First-principles data

When Y2SnGe in C2/m (2 + 2 superlattice) is calculated with r²SCAN, the E_form is -0.92 eV atom⁻¹.
When BaSrSn2N4 in I-4 (1 + 1 superlattice) is calculated with PBEsol, the conduction-band effective mass is 0.24 m0.
We ran SevenNet-l3i5 (machine-learned potential) on trigonal Au₄In₄SnBi in P3m1, trigonal (superlattice with 1/1 periodicity) and found that its E_form is -0.07 eV atom⁻¹.
We ran HSE06 on cubic Sc₂RuLi in Fm3̄m, cubic and found that its calculated band gap is 0.00 eV.